DFT results

r2SCAN meta-GGA predicts that amorphous Al50Si38La12 oxynitride with 10% N (remark: a learned potential made the glass) has a theoretical gap with tail states of 3.83 eV.